Compound	Case	Method	Remark	Result
pristine RuAl(110)	surface Al atom (bonded to 6 Ru and 2 Al, and to Hf of the adsorbate; 0.3 Å below the adsorbate-free surface's top heavy atom) beside intact adsorbed HfCl4, surface concentration Γ = 1.00 nm⁻²	r²SCAN ΔSCF on r²SCAN+rVV10 geometries	its lab check passed, but had no case like this; at best metastable, as a reacted form is lower	Al 2p3/2 BE shift from the substrate signal -0.44 eV; Al 2p3/2 BE shift from the substrate line (initial-state part only) -0.31 eV; Al 2p3/2 final-state shift vs. the substrate line -0.13 eV
amorphous Al2O3 surface with OH at an areal density of 7.2 nm⁻²	surface Al atom (bonded to 4 O, and to C of the adsorbate; 1.5 Å below the adsorbate-free surface's top heavy atom) beside reacted AlMe3 (split into C2H6Al (on O) and CH3 (on Al)), surface concentration Γ = 0.90 nm⁻²	HSE06 ΔSCF on r²SCAN+rVV10 geometries	its lab check passed, but had no case like this; one small patch, and a learned potential made the glass; the surface is metastable, as it has a lower form; other products may be lower	Al 2p3/2 BE shift from the substrate signal -0.25 eV
pristine AlN(10-10)	surface Al atom (bonded to 3 N, and to N of the adsorbate; 0.1 Å above the adsorbate-free surface's top heavy atom) beside the adsorbed product of the step SiMe3(NMe2) → SiMe3* + NMe2*, surface concentration Γ = 1.08 nm⁻²	HSE06 ΔSCF on r²SCAN+rVV10 geometries	its lab check passed, but had no case like this; the product may have lower forms	Al 2p3/2 BE shift from the substrate signal 0.38 eV
bare NiAl(110)	surface Al atom (bonded to 6 Ni and 4 Al, and to O of the adsorbate; 0.1 Å above the adsorbate-free surface's top heavy atom; one of 4 alike) beside reacted O2 (split into 2 × O (on Al and Ni)), coverage 1.08 per nm²	r²SCAN ΔSCF on r²SCAN+rVV10 geometries	its lab check passed, but had no case like this; other products may be lower	Al 2p3/2 BE shift from the substrate signal 0.29 eV; Al 2p3/2 BE shift from the substrate line (initial-state part only) 0.31 eV; Al 2p3/2 final-state shift vs. the substrate line -0.02 eV